r2SCAN run on B₂Mo₂Ta in P4/mbm finished: product of resistivity and electron mean free path along the least favourable axis = 10.7 ×10⁻¹⁶ Ω m²